Calculated properties

Within HSE06 on r2SCAN geometries, the 24 In atoms in amorphous InGaZnO₄ generated with a cooling rate of 3 K/ps (undefected host, quenched structure no. 1) (remark: such values missed their lab check, which had only other elements; a learned potential made the glass) is found to have a mean absolute C_Q(¹¹⁵In) (all sites) of 217 MHz, a ⟨abs(C_Q)⟩ of ¹¹⁵In over the 11 sites with 5 In–O bonds each of 248 MHz and a ⟨abs(C_Q)⟩ of ¹¹⁵In over the 12 sites with 6 In–O bonds each of 189 MHz.
Within HSE06, vanadium in an interstitial position in diamond cubic Si (lowest-energy configuration for each charge state) (remark: the spin is unsure; a doubtful electronic state) is found to have a defect level E(+1/0) − Ev, hydrostatic strain with ΔV/V₀ = -1.5% of 0.950 eV, a defect level E(+1/0) − Ev, hydrostatic strain with ΔV/V₀ = +1.5% of 1.005 eV, a Fermi level above EV at which the stable charge state changes between +1 and 0, with -2% biaxial strain in the (001) plane of 0.820 eV, an ε(+1/0) − E_VBM under [110] uniaxial stress at -1% strain of 0.893 eV and an ε(+1/0) − E_VBM under [110] uniaxial stress at +1% strain of 0.945 eV.
a neutral O atom interacting with a neutral Ir atom in vacuum (lowest-energy state found, μ > 0 for Ir(δ+) polarity) was studied in scalar-relativistic r2SCAN, where its dipole moment at R = 0.2 Å equals 0.06 D, its dipole moment at R = 0.25 Å equals -0.37 D, its dipole moment at R = 0.3 Å equals 0.06 D, its dipole moment at R = 0.35 Å equals 0.68 D, its dipole moment at R = 0.4 Å equals 0.33 D and its dipole moment at R = 0.45 Å equals -0.38 D.
A vacancy of Hf next to interstitial H in HfZrO4 (Pc) (an ordered alloy, in its lowest form at each charge) was studied in r2SCAN (remark: not checked against measurements), where its relaxation volume ΔV_rel of the -1 charge state, Fermi energy at the valence band edge equals 4.7 Å^3, its V_rel (q = -1, EF = CBM) equals 2.7 Å^3, its formation energy shift per percent of tensile biaxial (001) strain, q = -1, at EF = EV equals -5 meV/% and its dE_f/dε (uniaxial stress ∥ [100], tensile ε > 0, q = -1, EF = E_VBM) equals 67 meV/%.
The etch step (*O)2Si(OH)2 + HF(g) → (*O)SiF(OH)2 + *OH (HF breaking the Si-O back bond; once the site has reacted with 1 H2O) on α-cristobalite SiO₂ cut along the (101) plane and hydroxylated to 4.9 Q³ Si–OH groups per nm² (1.63 nm² slab model) was studied in transition-state theory on r2SCAN+rVV10 (remark: this method missed its lab check on barriers), where its log10 of the rate of passage through the TS in s⁻¹ per free site from the gas-phase reactant at 1 Torr and 250 °C equals -5.2, its log10 of the rate of passage through the TS in s⁻¹ per free site from the gas-phase reactant at 1 Torr and 600 °C equals -2.5, its log10 of the rate constant in s⁻¹ for reaction from the adsorbed state at 25 °C equals -10.7, its log10 of the rate constant in s⁻¹ for reaction from the adsorbed state at 250 °C equals -1.1 and its log10 of the rate constant in s⁻¹ for reaction from the adsorbed state at 600 °C equals 4.0.
C on O's site in monoclinic HfO2 (P21/c) (threefold O site, charge +4, C relaxed off the site, like an interstitial beside a vacancy) was studied in r2SCAN, where its carbon–oxygen separation for the 4th closest O in the combined coordination environment of C and its unrelaxed site equals 2.79 Å, its C–O stretching force constant for the 4th nearest O among the neighbors of C and of its initial site equals 0.8 eV/Å², its carbon–oxygen separation for the 5th closest O in the combined coordination environment of C and its unrelaxed site equals 2.80 Å and its C–O stretching force constant for the 5th nearest O among the neighbors of C and of its initial site equals 1.3 eV/Å².
The reaction SiH2(NEt2)2 → SiH(NEt2)2* + H* (SiH2(NEt2)2 = bis(diethylamino)silane) at a full inhibitor layer of (dimethylamino)trimethylsilane (bound by SiMe3(NMe2) → SiC5H14N* + ½ H2; 2.0 per nm²) on Mo(110) (clean surface) (slab cell with a surface area of 1.54 nm²) was studied in r2SCAN+rVV10 (remark: the inhibitors move aside, over an unknown barrier), where its qB(reacting Si, TS) from Bader charge analysis equals 1.83 e and its qB(reacting H, TS) from Bader charge analysis equals -0.38 e.
CH₃C(CH)(O)C(CH)CH₂(ads) → CH₃C(O)C(CH)CH₂(ads) + CH(ads) on Ru(101̄1) was studied in RPBE//rev-vdW-DF2, where its ETS − EIS, with the adsorbed reactant as initial state equals 0.58 eV.